1. LaScPt2Al [I-4m2]: r2SCAN formation energy per atom -1.18 eV atom⁻¹
2. BaZnAm2O5 [I4/mcm]: r2SCAN formation energy per atom -2.76 eV atom⁻¹
3. La6Sn2CO [Fm-3m]: r2SCAN formation energy per atom -1.18 eV atom⁻¹
4. Cs2BaNp2O7 [I4/mmm]: r2SCAN+U formation energy per atom -2.97 eV atom⁻¹